{"formula": "gas-phase dissociative electron attachment e⁻ + InMe(nBu) → InMe + nBu⁻", "xc": "PBE0-D3(BJ)//ωB97X-D3(BJ)", "remark": "not checked against measurements", "thermochemical onset at 0 K [eV]": 1.09}
{"formula": "perovskite CaTiO3 with 3 Hf for Ti in 8 formula units", "case": "one quasi-random cell, stress-free, space group P1, pseudocubic axes a ≤ b ≤ c", "xc": "DFT-LDA", "remark": "the same calculation in r2SCAN+rVV10 missed its lab check; the cell is polar, so this may be a frozen ferroelectric's response", "a-axis soft-mode frequency [cm-1]": 85, "ω_soft (E ∥ b) [cm-1]": 85, "soft-mode frequency (E ∥ c) [cm-1]": 185, "soft-mode fraction of the ionic dielectric tensor component ε_ion,aa": 0.11, "ratio of the soft-mode dielectric strength to the ionic permittivity along b": 0.29, "proportion of the ionic dielectric response along c arising from the soft phonon": 0.10}
{"formula": "amorphous SiO2 with 4.1 OH per nm²", "case": "bis(tert-butylimido)bis(dimethylamido)molybdenum adsorbed on a full inhibitor layer of trimethoxy(propyl)silane (bound by Si(nPr)(OMe)3 + H* → SiC5H13O2* + CH4O; 2.8 per nm²), less one molecule per cell,, 1.45 nm² cell", "xc": "r2SCAN+rVV10", "remark": "not checked against measurements; one patch of a glass that a learned potential made; the slab has a lower form", "molecular ΔE_ads (negative for binding) [eV]": -0.98}
{"formula": "C2H2 adsorbed on the Si/Ti termination of Ti5Si3(0001)", "xc": "optB88-vdW//rev-vdW-DF2", "remark": "the same calculation in rev-vdW-DF2 missed its lab check on binding energies; the program warned about an electronic state", "Gibbs adsorption energy within the harmonic approximation at 200 °C and 10 Pa [eV]": -2.96, "Gibbs adsorption energy within the harmonic approximation at 300 °C and 10 Pa [eV]": -2.70, "Gibbs adsorption energy within the harmonic approximation at 400 °C and 10 Pa [eV]": -2.44}
{"formula": "the Σ51 (117)[1-10] symmetric tilt grain boundary in rock-salt ZrN", "xc": "DFT (PBEsol)", "remark": "not checked against measurements", "GBE (grain boundary energy) [J m-2]": 2.669}
{"formula": "gaseous NbMe2", "case": "name: dimethylniobium", "xc": "CCSD(T)//ωB97X-D3(BJ)", "remark": "not checked against measurements; a ground state's spin is unsure", "AEA [eV]": 0.66, "vertical detachment energy (VDE) of the anion [eV]": 0.81}
{"formula": "alpha-quartz GeO2", "sg": "P3121", "case": "interstitial W", "xc": "DFT (r2SCAN)", "remark": "the guest may have taken a host atom's site; this charge state isn't settled", "nearest-neighbor W-O distance (charge state +6) [Å]": 1.76}
{"formula": "Ni(111) with adsorbed CH3C(CH)(CH3)NH2", "xc": "rev-vdW-DF2", "q_Bader(ads) [e]": -0.26, "adsorption-induced work function shift Δφ for a surface area of 0.85 nm² per adsorbate [eV]": -1.41, "highest adsorbate normal-mode frequency (harmonic approximation) [cm-1]": 3400}
{"formula": "gaseous FeO⁺", "case": "cation of: iron monoxide", "xc": "ωB97M-V//ωB97X-D3(BJ)", "multiplicity of the electronic ground state": 6}
{"formula": "amorphous 2:1:2 indium-gallium-zinc oxide", "case": "In atom (bonded to 5 O and 1 H; to 6 O without the defect; 2.13 Å from the defect) at an O vacancy holding one H (charge -1; as H on metal; the missing O was bonded to 2 In and 2 Zn; nearest metals Zn at 2.0 Å, In at 2.1 Å, In at 2.3 Å, Zn at 2.4 Å and Ga at 2.7 Å)", "xc": "DFT (r2SCAN)", "remark": "not checked against measurements; a learned potential made the glass; it may ionize in a larger cell; metals trap two of the electrons, and in HSE06 such forms are almost never as stable as charge +1; without the cell's charged background, about 0.2 eV higher per unit of positive charge; with the core hole its sign may differ", "initial-state In 1s core-level binding energy shift relative to the In average in the defect-free film [eV]": 0.25, "In 1s binding energy shift in the initial-state approximation, relative to the same atom without the defect [eV]": 0.31}
{"formula": "bare NiAl(110)", "case": "surface Ni atom (bonded to 6 Al and 4 Ni, and to Al of the adsorbate; 0.2 Å below the adsorbate-free surface's top heavy atom) beside intact adsorbed AlCl3, coverage 1.08 per nm²", "xc": "PBEsol ΔSCF on r2SCAN+rVV10 geometries", "remark": "its lab check passed, but had no case like this", "EB(Ni 2p3/2) (EF = 0, calibrated to one experimental line) [eV]": 853.17, "XPS chemical shift of Ni 2p3/2 from the substrate component [eV]": 0.30}
{"formula": "low-density amorphous InGaZnO4 (5.24 g/cm³)", "case": "O atom (bonded to 2 Ga and 1 Zn; 2.65 Å from the defect) at an O vacancy (charge 0; the missing O was bonded to 2 Ga and 1 Zn; nearest metals Ga at 1.6 Å, Ga at 1.7 Å, Zn at 2.6 Å, Ga at 3.3 Å and Zn at 3.5 Å)", "xc": "HSE06 on r2SCAN geometries", "remark": "such values missed their lab check; a learned potential made the glass; the sign means little, as η is near 1", "¹⁷O quadrupolar coupling constant C_Q [MHz]": -4.54}
{"formula": "an antiparallel bilayer of BN in Ab Ac stacking", "case": "sites lettered from the bottom, anions in capitals", "xc": "DFT-LDA", "remark": "not checked against measurements", "energy relative to Ab Ba stacking [meV per unit cell]": 22.68, "interlayer gap Δz between the interfacial atomic planes [Å]": 3.540}
{"formula": "zinc-blende GeSi", "sg": "F-43m", "case": "Mg on Ge's site, ordered model, neutral, 2 unpaired electrons, 1e20 defects/cm³", "xc": "r2SCAN + T-matrix and Boltzmann transport", "remark": "this method missed its lab check; leaves out scattering by the defect's spin or reorientation; the change in the bonds probably reaches beyond the atoms calculated; rough, as its electronic state depends on the k-points; the real, disordered material conducts heat much less well; sensitive to a small gap between the defect's levels", "κph at 300 K for a 20 nm phonon-boundary scattering length [W/(m·K)]": 7.49, "κph at 300 K for a 100 nm phonon-boundary scattering length [W/(m·K)]": 14.7, "κph at 300 K for a 1000 nm phonon-boundary scattering length [W/(m·K)]": 25.4}
{"formula": "layered hexagonal (held flat) AlN with Lu on 8.33% of the cation sites", "case": "stress-free, one quasi-random Al44Lu4N48 cell", "xc": "DFT-LDA", "remark": "not checked against measurements", "cell parameter a [Å]": 3.326, "lattice constant c [Å]": 4.171}
{"formula": "the first transition state in the aqueous cleavage of the Si-O bond of Si(C3H7)(OH)2-OSiH3 (a cluster model of a low-k film or a silane's monolayer) by water", "case": "3 further explicit waters, in pure water, associative path; at this point: Si-O forms and 2 H transfers", "xc": "B3LYP-D4/C-PCM", "r(Si–O_leaving) [Å]": 1.774, "imaginary frequency magnitude [cm-1]": 705, "length of the forming Si–O bond [Å]": 1.845, "angle between the forming bond and the leaving-group bond [°]": 173}
{"formula": "Si2N2O", "sg": "Cmc21", "case": "Zn on Si's site, charge +1, spin 3/2, about C1 symmetry, nucleus: Zn with 1 O at 1.81 Å and 3 N at 1.92 to 1.97 Å, part of the defect, 1.97 Å from the atom with the most spin", "xc": "hybrid DFT (HSE06)", "remark": "not fully relaxed; the isotropic part lacks core polarization", "⁶⁷Zn HFC tensor eigenvalue of least magnitude [MHz]": -16.1, "zinc-67 hyperfine interaction along the principal axis of intermediate coupling strength [MHz]": -20.2, "principal component of A(⁶⁷Zn) with the largest absolute value [MHz]": -21.9}
{"formula": "Ga2La", "sg": "No. 191", "xc": "r2SCAN + Boltzmann transport with electron-phonon scattering", "remark": "this method missed its lab check on Hall coefficients for a constant mean free path; the lattice has imaginary phonons at 295 K in one or more functionals; the phonons aren't converged", "low-field ordinary Hall constant at 295 K for a field applied along the a direction (positive if hole-like) [×10⁻¹⁰ m³/C]": 5.46, "low-field ordinary Hall coefficient RH at 295 K for B ∥ c [×10⁻¹⁰ m³/C]": 5.96, "295 K ordinary Hall coeff. (low field, avg. over directions, − for electrons, + for holes) [×10⁻¹⁰ m³/C]": 5.62, "μ_Hall (295 K, e-ph scattering only, from direction-averaged quantities) [cm²/(V s)]": 11}
{"formula": "bare Si(100) p(2×2) surface with tilted dimers", "case": "Mo atom (in ClMoO2; bonded to 2 O and Cl, and to Si of the surface) of the adsorbed product of the step MoO2Cl2 → MoO2Cl* + Cl*, areal coverage of 0.85 per square nanometer", "xc": "r2SCAN ΔSCF on r2SCAN+rVV10 geometries", "remark": "not checked against measurements; the product may have lower forms; less sure, as electrons probably drifted into a level that the hole pulls down; about the mean of a spin-split line; less sure for a transition metal in a compound", "Mo 3d5/2 BE shift relative to gas-phase MoO2Cl2 (Mo bonded to 2 O and 2 Cl) [eV]": -4.79, "final-state contribution to the Mo 3d5/2 core-level shift relative to Mo bonded to 2 O and 2 Cl in gas-phase MoO2Cl2 [eV]": -3.34}
{"formula": "gas-phase dissociative ionization e⁻ + SeH(NMe2) → Se(NMe2)⁺ + H + 2 e⁻", "xc": "ωB97M-V//ωB97X-D3(BJ)", "remark": "not checked against measurements", "thermochemical onset at 0 K [eV]": 10.47}
{"formula": "dissociation of BCl(NH2)2⁺ into BCl(NH2)⁺ and NH2 in the gas phase", "xc": "ωB97M-V//ωB97X-D3(BJ)", "remark": "not checked against measurements", "dissociation energy D_0 [eV]": 2.64}
{"formula": "zincblende CdS", "sg": "No. 216", "case": "Sb at the S position, growth conditions chosen to minimise the dopant's formation energy, chemical potentials of -0.21 eV (Sb) and -1.61 eV (S) referenced to the elements", "xc": "r2SCAN with HSE06 band edges", "remark": "not checked against measurements", "formation energy E_f of the defect with charge +2 for a Fermi level at the top of the valence band [eV]": 0.45, "formation energy E_f of the defect with charge +1 for a Fermi level at the top of the valence band [eV]": 0.74, "formation energy E_f of the defect with charge -1 for a Fermi level at the top of the valence band [eV]": 2.85}
{"formula": "H_i close to the Si(001)–Si4O5N2 boundary", "case": "0.9 Å into Si from interface 2, 1 N bond(s) at q = +1, 1 Si bond(s) at q = -1", "xc": "HISS", "remark": "one site in one model; a metastable level in HSE06; its depth differs with its charge; the same calculation in HSE06 missed its lab check", "energy of the 0/-1 charge transition level above the valence-band maximum of silicon [eV]": 0.99}
{"formula": "gaseous BBr3", "case": "name: boron tribromide", "xc": "CCSD(T)//ωB97X-D3(BJ)", "remark": "not checked against measurements", "vertical electron affinity [eV]": 0.28, "AEA [eV]": 0.91, "vertical detachment energy (VDE) of the anion [eV]": 1.92}
{"formula": "gas-phase ion-pair formation e⁻ + SiF4(py) → SiF3(py)⁺ + F⁻ + e⁻", "case": "py: pyridine", "xc": "ωB97M-V//ωB97X-D3(BJ)", "remark": "not checked against measurements", "thermochemical onset at 0 K [eV]": 8.12}
{"formula": "AlIr", "sg": "No. 221", "case": "Cl interstitial defect", "xc": "LAK + defect scattering theory", "remark": "not checked against measurements; may not be converged with the cell's size; spin-orbit coupling would change it", "residual resistivity increase per at.% of defects, dilute limit [μΩ cm per at.%]": 37.7}
{"formula": "interstitial H near the interface of amorphous Al2O3 on β-Ga2O3(-201)", "case": "d = 5.3 Å from interface 1 into a-Al2O3, bonding: 1 O (q = +1), 2 Al (q = -1)", "xc": "DFT (r2SCAN)", "remark": "one site in one model; a metastable level in HSE06; the same calculation in HSE06 missed its lab check", "charge transition level (CTL) 0/-1 with the β-Ga2O3 VBM set to zero [eV]": 1.67}
{"formula": "bare Mo(110)", "case": "intact adsorbed Ti(NMe2)4, coverage 0.89 per nm²", "xc": "r2SCAN on r2SCAN+rVV10 geometries", "work function of the adsorbate-covered surface [eV]": 3.04}
{"formula": "amorphous In-Ga-Zn oxide (In:Ga:Zn = 1:3:6)", "case": "Zn atom (bonded to 4 O; 4.00 Å from the defect) at interstitial H (charge +1; as a hydroxyl; nearest metals Zn at 2.5 Å, Zn at 2.7 Å, In at 2.7 Å, Zn at 2.7 Å and Ga at 2.8 Å)", "xc": "DFT (r2SCAN)", "remark": "not checked against measurements; a learned potential made the glass; includes a lasting rearrangement of the glass; without the cell's charged background, about 0.2 eV higher per unit of positive charge; with the core hole its sign may differ", "initial-state Zn 1s core-level binding energy shift relative to the Zn average in the defect-free film [eV]": 0.14, "Zn 1s binding energy shift in the initial-state approximation, relative to the same atom without the defect [eV]": 0.16}
{"formula": "HfO2", "sg": "Pca21", "case": "interstitial H, with the pure elements as reservoirs", "xc": "hybrid DFT (HSE06)", "remark": "a lower state may be missing; not checked against measurements", "formation energy (EF = Eg/2) [eV]": 0.41, "thermodynamically stable charge state at EF = E_VBM + Eg/2 [e]": 1, "formation energy E_f of the defect with charge +1 for a Fermi level at the top of the valence band [eV]": -2.63, "formation energy E_f of the defect with charge -1 for a Fermi level at the top of the valence band [eV]": 5.46}
{"formula": "gas-phase reaction Ru(tmm)(CO)2 + SiH3NHSiH3 → RuH(N(SiH3)2)(tmm)(CO)2", "case": "second reactant: a molecular model of an imide bridge; surface modeled: silicon nitride; tmm: trimethylenemethane", "xc": "transition-state theory with Eckart tunneling on ωB97M-V//ωB97X-D3(BJ)", "remark": "not checked against measurements; in ωB97M-V at 300 °C it's limited by the product's own Gibbs energy, so only an upper bound; the pair has a much lower bound form, so the molecule may stay on the site instead; a species has a lower, rearranged form; needs a change of spin, so may be far slower; a species is a high-lying triplet, not what would really form", "high-pressure-limit log₁₀(reaction efficiency per collision) on the singlet PES at 100 °C": -27.2, "high-pressure-limit log₁₀(reaction efficiency per collision) on the singlet PES at 200 °C": -22.4, "high-pressure-limit log₁₀(reaction efficiency per collision) on the singlet PES at 300 °C": -19.2, "high-pressure-limit log₁₀(reaction efficiency per collision) on the singlet PES at 400 °C": -16.9}
{"formula": "gas-phase oxidative addition Rh(C2H4)Cp + CH3OH → RhH(C2H4)(CH3O)Cp", "xc": "PW6B95-D3(BJ)//ωB97X-D3(BJ)", "remark": "the same calculation in ωB97M-V missed its lab check on activation energies", "H(TS) − H(separated reactants) at 298 K on the singlet (S = 0) surface [kJ mol⁻¹]": 26.3}